Within mBEEF, the neutral point defect Sb_{Te} (site 2 of 2) in La₈P₃SbTe₄ [R3̄m, rhombohedral] (supercell size: 32 atoms) is found to have an electronic DOS in a window of about ±0.4 eV centered on the Fermi energy of 0.426 states/eV per atom.
Within r²SCAN, the point defect Cs_{Ba} in cubic barium zirconate [Pm3̄m, cubic] (1 out of 8) is found to have a ΔE_sub of 5.22 eV.
The point defect Hf_{Co} in beta-CoGa (1 out of 16) was studied in GGA-PBEsol, where its electronic DOS in a window of about ±0.4 eV centered on the Fermi energy equals 0.574 states/eV per atom, its spin polarisation of the electronic states near the Fermi level equals 11.42 %, its total spin magnetic moment of the cell equals 4.04 μ_B and its highest spin magnetic moment among all atomic sites equals 0.480 μ_B.
Al₃As₂Ga₂Sb₃ [R3m, rhombohedral] was studied in TASK, where its calculated minimum direct band gap equals 0.439 eV.
The (010) surface of Pb₅SnTe₆ [C2/m, monoclinic] (20.4 Å thin film) was studied in HSE (remark: doubtful: it includes the strain energy of another functional's geometry), where its surface energy σ equals 0.30 J m⁻².
Li2SiS3 [Cmc21] was studied in DD-RSH-CAM, where its calculated VBM–CBM gap equals 4.91 eV.
Br substituting for Te (7-fold site) in Sc7Si2Te2 [Imm2] (1 in 6) was studied in OFR2, where its electronic DOS in a window of about ±0.4 eV centered on the Fermi energy equals 0.959 states/eV per atom.
Within PET-OMat-S (machine-learned potential), the (010) surface of CFe₂Sc₂Sn₂ [C2/m, monoclinic] (6.7 Å thin film) is found to have a surface energy σ of 1.36 J m⁻².
Within HISS, Mn2Co8Al3In3 [Pm] is found to have a total magnetic moment per atom of 1.23 μ_B/atom.
The (112̄0) surface of S₃SnSr [R3̄, rhombohedral] (13.6 Å thin film) was studied in HSEsol, where its calculated VBM–CBM gap equals 2.15 eV.
Within r²SCAN, the neutral point defect Ta_{Co} in CoPTa₄ [I422, tetragonal] (24-atom cell, μi = μi(pure element)) is found to have a defect formation enthalpy ΔHf of 3.36 eV.
Within MGGAC, Mg2PtSn [P4/mmm] is found to have an electronic DOS in a window of about ±0.4 eV centered on the Fermi energy of 0.330 states/eV per atom.
Within PET-OMat-S (machine-learned potential), the (100) surface of AgNbRb₂S₄ [Fddd, orthorhombic] (4.4 Å thin film) is found to have a surface energy σ of 0.81 J m⁻².
The neutral point defect Sn_{Au} (12-fold site) in Au₇GaSb₂Sn₂ [I4/mmm, tetragonal] (supercell size: 24 atoms) was studied in r²SCAN, where its electronic DOS in a window of about ±0.4 eV centered on the Fermi energy equals 0.452 states/eV per atom.
The point defect Cl_{O} in Ba₂BiO₆Sc [R3̄, rhombohedral] (1 out of 18) was studied in HISS, where its calculated largest spacing between adjacent energy levels near the Fermi level equals 2.046 eV, its calculated ε(lowest unoccupied) − ε(highest occupied) equals 1.387 eV, its total spin magnetic moment of the cell equals 1 μ_B and its highest spin magnetic moment among all atomic sites equals 0.172 μ_B.
A neutral W vacancy (next to 4 Ti and 4 W) in TiW [Pmmn] (32-atom cell) was studied in r²SCAN, where its electronic DOS in a window of about ±0.4 eV centered on the Fermi energy equals 1.106 states/eV per atom.
Within GGA-PBEsol, MgHgI2 [R-3m] (remark: without LO-TO splitting) is found to have a maximum zone-center phonon frequency (no LO-TO splitting) of 284 cm-1.
Within GGA-PBEsol, the (112̄0) surface of C₂GeHf₄Si [P6̄m2, hexagonal] (8.1 Å thin film) is found to have a surface energy σ of 2.43 J m⁻².
Within MS1, a 2D form of manganese disulfide (MnS₂) [P6₃mc, hexagonal] (4-layer slab) is found to have a total magnetic moment per atom of 1.00 μ_B/atom.
Experiment gives Yb4Bi3 (I-43d) a = 9.572 Å. Within r²SCAN, Yb4Bi3 [I-43d] is found to have an a of 9.494 Å.
A film, in (010) orientation, of Co₂IrW (t_film ≈ 9 Å, surface ∥ parent {10-10}_hex, Ni replacing the outermost Ir) was studied in r²SCAN, where its electronic DOS in a window of about ±0.2 eV centered on the Fermi energy equals 0.661 states/eV per atom, its spin polarisation of the electronic states near the Fermi level equals -0.35 % and its highest spin magnetic moment among all atomic sites equals 1.164 μ_B.
Within r2SCAN+rVV10, a neutral Mn vacancy in MnTiF6 [Fm-3m] (32-atom cell) is found to have a total spin magnetic moment of the cell of 13 μ_B and a highest spin magnetic moment among all atomic sites of 3.814 μ_B.
Within r²SCAN, the neutral point defect Sbᵢ in O₃SbTl [R3̄, rhombohedral] (30-atom cell, μi = μi(pure element)) is found to have a defect formation enthalpy ΔHf of 2.75 eV.
The (100) surface of YPt3P [I4mm] (7.9 Å film) was studied in HSE (remark: doubtful: it includes the strain energy of another functional's geometry), where its surface energy σ equals 1.59 J m⁻².
The (110) surface of FePdRhZn [F4̄3m, cubic] (8.4 Å thin film) was studied in r2SCAN+rVV10, where its electronic DOS in a window of about ±0.2 eV centered on the Fermi energy equals 0.457 states/eV per atom and its highest spin magnetic moment among all atomic sites equals 3.496 μ_B.
Within SevenNet-0+D3(BJ) (machine-learned potential), the neutral point defect V_{Al} (site 2 of 3) in Al₃B₂InP₆ [P3m1, trigonal] (36-atom cell, μi = μi(pure element)) is found to have a defect formation enthalpy ΔHf of 2.21 eV.
The (110) surface of AlCr₅ [P4/mmm, tetragonal] (4.1 Å thin film) was studied in r²SCAN (remark: doubtful), where its electronic DOS in a window of about ±0.2 eV centered on the Fermi energy equals 0.506 states/eV per atom, its spin polarisation of the electronic states near the Fermi level equals 8.36 % and its highest spin magnetic moment among all atomic sites equals 3.490 μ_B.
The (010) surface of Pd₂S₂Y₇ [Imm2, orthorhombic] (7.4 Å thin film) was studied in GGA-PBEsol, where its work function equals 3.66 eV.
AgCo [P3̄m1, trigonal] was studied in EAM (force field), where its elastic modulus C44 equals 39.35 GPa and its Poisson's ratio νH in the Hill approximation equals 0.352.
Within r²SCAN, Si substituting for As (site 5 of 5) in In8PAs7 [Pmm2] (1 in 14) is found to have a ΔE_sub of 1.79 eV.
AuMoV₂ [P4/nmm, tetragonal] was studied in GGA-PBEsol, where its electronic DOS in a window of about ±0.2 eV centered on the Fermi energy equals 0.765 states/eV per atom, its G_Hill equals 70.58 GPa, its Hill-averaged Young's modulus equals 190.8 GPa, its elastic modulus C11 equals 338.2 GPa, its elastic modulus C12 equals 151.9 GPa and its elastic modulus C13 equals 164.9 GPa.
YGa3 [Pm-3m] was studied in r²SCAN, where its a equals 4.245 Å, its D_calc equals 6.471 g/cm3, its average nearest-neighbor distance ⟨dNN⟩ equals 3.002 Å and its closest atom–atom distance equals 3.002 Å.